Computed values

DFT (r2SCAN) run on In impurity at the fcc Cu Σ9[1-10](111)/(-1-15) asymmetric tilt grain boundary, substituting on the most open Cu site, one solute atom per 1.00 nm² (remark: this method missed its lab check) finished: solute segregation energy, referenced to a substitutional site in bulk Cu (negative values favour segregation) = -0.65 eV